Cs3Rb3MnCl8 (R-3m)
functional: r²SCAN+U+rVV10
m_e*: 0.53 m₀